Calculated properties

Formula & Symmetry & System & Functional & Remark & Result \\
\hline
cleavage by aqueous HF of the Ti–N bond in a Ti(OH)$_{3}$-NH$_{2}$ cluster modeling the oxidized surface of titanium nitride & - & 3 further explicit waters, etchant at 1 mol/L, a path on which the metal first binds the new group & PBE0-D3(BJ)/SMD//B3LYP-D4 & this method missed its lab check; the change with temperature is unreliable; the metal has fewer neighbors than in many solids, so may react far more easily than its film; the metal may hold too few waters; ωB97M-V's barriers on metals are below measured ones & common logarithm of the transition-state theory (TST) rate per bond per second in 1 molar etchant at 80 °C 8.7 \\
Ce-doped polar orthorhombic Hf$_{0.5}$Zr$_{0.5}$O$_{2}$ (Pca2₁) with Ce on 6.25% of cation sites & - & (001) film at +1% biaxial strain, one quasi-random Hf15Zr15Ce2O64 cell, single domain, axis 1 the long one and 3 along the polarization as counted from fluorite & LDA & not checked against measurements & C44 87 GPa; C55 86 GPa; C66 120 GPa \\
gas-phase dissociation FeCpCl(CO) → FeCpCl + CO & - & - & ωB97M-V//ωB97X-D3(BJ) & not checked against measurements; a ground state's spin is unsure & BDE(0 K) 0.22 eV \\
clean W(110) surface & - & reaction [C2H6N]* + HfCp2Me2 → Me* + [C2H6N]Hf(C5H5)2Me (HfCp2Me2 = bis(cyclopentadienyl)dimethylhafnium) at a full inhibitor layer of bis(dimethylamino)dimethylsilane (bound by SiMe2(NMe2)2 → SiC4H12N* + C2H6N*; 1.3 per nm²), 1.48 nm² cell & rev-vdW-DF2//r²SCAN+rVV10 & not checked against measurements & transition-state energy relative to the separated reactants 1.51 eV; activation barrier from the adsorbed state 2.14 eV; energy of the adsorbed products relative to the separated reactants -0.43 eV; reaction energy between isolated reactants and isolated products 0.28 eV \\
gas-phase reaction SiMeF3 → SiF3 + Me & - & - & a collision-limit estimate on PBE0-D3(BJ) & not checked against measurements & log10 of an upper bound on the high-pressure rate constant in s⁻¹ at 200 °C -27.2; log10 of an upper bound on the high-pressure rate constant in s⁻¹ at 300 °C -19.2; log10 of an upper bound on the high-pressure rate constant in s⁻¹ at 400 °C -13.7 \\
hcp Ru & P63/mmc & interstitial C, in the lowest form on its migration path & PBEsol & a rival form or path lies close; this method missed its lab check & trace of the relaxation volume tensor 7.7 Å3 \\
NiCl$_{2}$/NiSi(111) with mixed Ni/Si termination & - & - & detailed balance with unit sticking on RPBE//rev-vdW-DF2 & the same calculation in rev-vdW-DF2 missed its lab check on binding energies & log10 k$_{des}$ (s⁻¹) at 200 °C -13.6; log10 k$_{des}$ (s⁻¹) at 300 °C -8.3; log10 k$_{des}$ (s⁻¹) at 400 °C -4.6 \\
a-HfO$_{2}$/a-In$_{3}$GaZn$_{2}$O$_{8}$ stack & - & Hf atom (bonded to 6 O at 1.97 to 2.24 Å; 2.5 Å from the defect's centre; 0.6 Å into the amorphous HfO2 from the interface) at an O vacancy (charge +2; 1.6 Å into the amorphous In3GaZn2O8 from the interface) in a stack & r²SCAN ΔSCF on HSE06 geometries & atoms' shifts narrowly missed their lab check; one small model of the interface; includes a wider rearrangement of the stack; the frozen core made Hf's shifts 21% too large in test molecules & Hf 4f chemical shift from the average binding energy in the bulk-like region of the amorphous HfO$_{2}$ in the absence of the defect 0.58 eV \\
the reaction CHCHCHCHCCHC* + O* → CCHCHCHCCHC* + OH* on Ni(111) & - & - & harmonic transition-state theory on RPBE//rev-vdW-DF2 & - & log10 of the forward rate coefficient in s⁻¹ per surface site at 200 °C, for unit coverages of the reactants 1.5; log10 of the forward rate coefficient in s⁻¹ per surface site at 300 °C, for unit coverages of the reactants 3.6; log10 of the forward rate coefficient in s⁻¹ per surface site at 400 °C, for unit coverages of the reactants 5.0; log10 of the backward rate constant in site⁻¹ s⁻¹ at 300 °C and unit coverages 4.1 \\
aqueous Si-O hydrolysis of low-k OSG (cluster model Si(CH$_{3}$)(OH)$_{2}$-OSiH$_{3}$) & - & 3 further explicit waters, in pure water, associative path & PBE0-D3(BJ)/SMD//B3LYP-D4 & this method missed its lab check; in ωB97M-V/SMD it lies below a neighboring minimum, so is no barrier from that side & ΔG$_{TS1}$ vs. isolated reactants (Si–O bond making plus 2 H transfers, T = 25 °C) 95.8 kJ mol⁻¹; Gibbs energy of the Si–O cleavage/H-transfer transition state TS2 at 25 °C relative to the reactants at infinite separation 97.1 kJ mol⁻¹ \\
bare Mo(110) surface & - & ordered monolayer of the sulfonic acid C18H38O3S (R-SO3H → RSO3* + ½ H2, R = octadecyl), 4.09 molecules per nm², 2 per cell & rev-vdW-DF2 & this kind of calculation missed its lab check & ML thickness (top atom of uncoated substrate to top atom of film, leaving out H) 19.5 Å \\
added Re atom in a-Ta$_{2}$N & - & relaxed from the largest voids, mean over sites & PBEsol on r²SCAN geometries & the same calculation in r2SCAN missed its lab check; a learned potential made the glass; a lower path may be missing; single hops understate the barrier to diffusion & activation energy of the lowest-barrier elementary jump 1.98 eV; solution energy at the saddle point of the lowest-barrier hop, relative to bulk Re 2.38 eV \\
hexagonal AlN & #186 & (0001) I1 intrinsic stacking fault, under 3% tensile strain along the plane's normal, counting the work against that constant stress & PBEsol on r²SCAN geometries & not checked against measurements & planar fault energy 64.2 mJ/m² \\
bare TiN(100) & - & reaction [C6H13S]* + MoO2Cl2 → Cl* + [C6H13S]MoO2Cl at a full inhibitor layer of hexanethiol (bound by HexSH → C6H13S* + ½ H2; 5.6 per nm²), 1.78 nm² cell, gas at 10 Pa & transition-state theory on optB88-vdW//r²SCAN+rVV10 & not checked against measurements; from a constrained structure, not a true saddle; its electronic state is in doubt; other bonds change too; the top may be a constrained point on the way into the layer; with estimated vibrations & log10(r$_{net}$ / s⁻¹) per site at 250 °C, competing reactions neglected -17.6; log10(r$_{net}$ / s⁻¹) per site at 400 °C, competing reactions neglected -14.1; log10(r$_{net}$ / s⁻¹) per site at 550 °C, competing reactions neglected -11.9 \\
gas-phase dissociation tBuCl⁻ (in loosely held pieces) → CH3CClCH3⁻ + CH3 & - & parent molecule: tert-butyl chloride & ωB97M-V//ωB97X-D3(BJ) & not checked against measurements & dissociation energy at 0 K 3.45 eV \\
cleavage of chlorine from surface-bound SiClF$_{2}$, with SiF$_{2}$ and Cl both staying adsorbed, on Mo$_{3}$Si(110) terminated by silicon & - & - & rev-vdW-DF2 & not checked against measurements & energy of reaction with all species adsorbed separately 0.35 eV \\
Pca2₁ HfO$_{2}$ with 6.25% Y on cation sites, compensated by vacancies on 1.56% of O sites & - & (001) film at 0% biaxial strain, one quasi-random Hf30Y2O63 cell & r²SCAN+rVV10 & - & volume/cation 33.49 Å3; mean polar displacement of the anions from their fluorite sites 0.272 Å; half the trace of the in-plane stress tensor (tensile positive) 0.1 GPa \\
Ge in place of one Si atom 5.6 Å below the Si-terminated ZrSi2(021) surface & - & axes c < a < b & RPBE on rescaled rev-vdW-DF2 geometries & the same calculation in rev-vdW-DF2 missed its lab check on pure metals & reaction energy ΔE for host + Ge(s) → Ge-substituted host + Si(s) 0.22 eV \\
gas-phase ion-pair formation e⁻ + AlMe(NH2)2 → Al(NH2)2⁺ + CH3⁻ + e⁻ & - & - & CCSD(T)//ωB97X-D3(BJ) & not checked against measurements & thermodynamic threshold energy at 0 K 10.23 eV \\
gaseous CFClBr & - & name: bromochlorofluoromethyl radical & ωB97X-D3(BJ) & - & C partial atomic charge (Hirshfeld) 0.03 e; F partial atomic charge (Hirshfeld) -0.06 e; Cl partial atomic charge (Hirshfeld) 0.01 e; Br partial atomic charge (Hirshfeld) 0.02 e; Hirshfeld spin density on C 0.62; Hirshfeld spin density on F 0.10 \\
amorphous ternary oxide containing gallium and zinc in a mole ratio of 5 to 1 & - & Ga atom (bonded to 5 O; 3.98 Å from the defect) at an O vacancy holding one H (charge +1; as H on metal; the missing O was bonded to 3 Ga; nearest metals Ga at 2.0 Å, Ga at 2.4 Å, Ga at 2.5 Å, Ga at 3.1 Å and Zn at 3.5 Å) & LAK on r²SCAN geometries & such values missed their lab check; a learned potential made the glass; the sign means little, as η is near 1 & nuclear quadrupole coupling constant C_Q of ⁷¹Ga 11.7 MHz \\
non-crystalline Ga$_{2}$O$_{3}$ & - & O atom (bonded to 3 Ga; 2.49 Å from the defect) at an O vacancy holding one H (charge +1; as H on metal; the missing O was bonded to 3 Ga; nearest metals Ga at 1.8 Å, Ga at 1.8 Å, Ga at 2.6 Å, Ga at 3.1 Å and Ga at 3.4 Å) & r2SCAN & not checked against measurements; a learned potential made the glass; without the cell's charged background, about 0.2 eV higher per unit of positive charge; with the core hole its sign may differ & initial-state contribution to the O 1s binding energy shift from the average over O atoms in the defect-free film 0.24 eV; O 1s binding energy shift without final-state effects, relative to the same atom in the absence of the defect 0.37 eV \\
lanthanum-doped wurtzite Al$_{0.75}$Sc$_{0.25}$N (16.7% of cation sites) & - & (0001) film at 0% biaxial strain, one quasi-random Al28Sc12La8N48 cell, single domain & LDA & not checked against measurements & C11 218 GPa; C12 135 GPa; C13 121 GPa; C33 202 GPa; C44 62 GPa \\
gaseous ReOBr⁻ & - & doublet, anion of: bromooxorhenium & ωB97X-D3(BJ) & - & E$_{ZPE}$ 0.078 eV \\
gas-phase ligand-exchange reaction SiH$_{2}$Cl$_{2}$ + AlI$_{3}$ → SiHCl$_{2}$I + AlHI$_{2}$ & - & - & PBE0-D3(BJ)//ωB97X-D3(BJ) & not checked against measurements; the saddle lies below the separated products & activation enthalpy at 298 K relative to the separated reactants on the singlet surface 58.4 kJ mol⁻¹ \\
(0001) surface of β-Si$_{3}$N$_{4}$ with 6.0 OH and 6.0 NH groups per square nanometre & - & Mo(CO)6 adsorbed, 1.50 nm² cell & transition-state theory on HSE06-D3(BJ)//r²SCAN+rVV10 & not checked against measurements; the slab has a lower form & Arrhenius E$_{a}$ for molecular desorption at 250 °C 0.55 eV; log10(k$_{des}$/s⁻¹) for molecular desorption at 150 °C 10.5; log10(k$_{des}$/s⁻¹) for molecular desorption at 250 °C 11.8; log10(k$_{des}$/s⁻¹) for molecular desorption at 350 °C 12.6 \\
the gas-phase dissociative electron attachment e⁻ + MgH(NH2) → Mg(NH2) + H⁻ & - & - & CCSD(T)//ωB97X-D3(BJ) & not checked against measurements & thermodynamic threshold energy at 0 K 2.27 eV \\
gaseous isopropoxodimethylgallium (GaMe2(OiPr)) & - & C atom (bonded to H, O and 2 C), isolated molecule & PBEsol ΔSCF on r²SCAN+rVV10 geometries & its lab check passed, but lacked some of these elements & E$_{B}$(C 1s) (E$_{vac}$ = 0, calibrated to one experimental line) 291.68 eV; C 1s XPS peak shift in binding energy, referenced to C with 4 bonded H neighbours in CH$_{4}$ vapour 0.84 eV \\
a-Al$_{2}$O$_{3}$ (7.2 OH/nm²) & - & reaction O-H* + Ru(tmm)(CO)3 → O-Ru(CO)3(tmm·H)* (Ru(tmm)(CO)3 = tricarbonyl(trimethylenemethane)ruthenium) at a full inhibitor layer of (dimethylamino)trimethylsilane (bound by SiMe3(NMe2) + H* → SiC3H9* + C2H7N; 2.7 per nm²), less one molecule per cell,, 1.11 nm² cell, gas at 10 Pa & transition-state theory on rev-vdW-DF2//r²SCAN+rVV10 & not checked against measurements; one patch of a glass that a learned potential made; the slab has a lower form; with estimated vibrations & Arrhenius activation energy E$_{a}$ with the adsorbed state as initial state, T = 250 °C 1.27 eV; log10(k/s⁻¹) from the adsorbed state at 250 °C 0.1; log k$_{b}$ (base 10, backward reaction, s⁻¹) at 250 °C 3.6; log10(forward TOF / s⁻¹) at 250 °C, without the back reaction -8.6 \\
GaN & P63mc & ordered alloy with Al on 1 of 6 Ga sites, wurtzite structure, neutral Ga5AlN6 cell of symmetry P31m, in shear on (10-10) along [-12-10], other stresses relaxed & r2SCAN & on a k-mesh that may miss the band edges & theoretical E$_{g}$ at a shear strain of 0% (highest filled to lowest empty state, 0 if the solute contributes carriers) 2.72 eV; theoretical E$_{g}$ at a shear strain of 1.4% (highest filled to lowest empty state, 0 if the solute contributes carriers) 2.68 eV; theoretical E$_{g}$ at a shear strain of 3.5% (highest filled to lowest empty state, 0 if the solute contributes carriers) 2.61 eV; theoretical E$_{g}$ at a shear strain of 7% (highest filled to lowest empty state, 0 if the solute contributes carriers) 2.48 eV; theoretical E$_{g}$ at a shear strain of 10.5% (highest filled to lowest empty state, 0 if the solute contributes carriers) 2.35 eV; theoretical E$_{g}$ at a shear strain of 14% (highest filled to lowest empty state, 0 if the solute contributes carriers) 2.22 eV \\
near-interfacial oxygen vacancy in the HfO$_{2}$/Si(001) system & - & 3.2 Å into the amorphous HfO2 from interface 2, the lower (001) face of Si against HfO2, at a site bonded to 3 Hf & HSE06 & one site in one model; not converged with the cell's size; a lower structure may be missing; this method missed its lab check & vertical charge transition level above the Si VBM (charge +2 → +1) 1.36 eV; E$_{rel}$ (q: +2 → +1, after the vertical transition) 1.05 eV; ΔQ (+2/+1) 5.7 amu^½ Å \\
methylated a-SiO$_{2}$ slab modeling SiOCH, bearing 2.8 Si-CH$_{3}$ groups and 1.4 OH groups per nm² & - & reaction O-H* + AlH3(NMe3) → O-AlH2(NMe3)* + H2 (AlH3(NMe3) = trihydrido(trimethylamine)aluminium), 1.45 nm² cell, gas at 10 Pa & transition-state theory on rev-vdW-DF2//r²SCAN+rVV10 & this method missed its lab check on sticking probabilities; one patch of a glass that a learned potential made; the slab may have a lower form & log10(r$_{net}$ / s⁻¹) per site at 150 °C, competing reactions neglected 2.1; log10(r$_{net}$ / s⁻¹) per site at 250 °C, competing reactions neglected 1.6; log10(r$_{net}$ / s⁻¹) per site at 350 °C, competing reactions neglected 1.2; log10(r$_{net}$ / s⁻¹) per site at 450 °C, competing reactions neglected 1.0 \\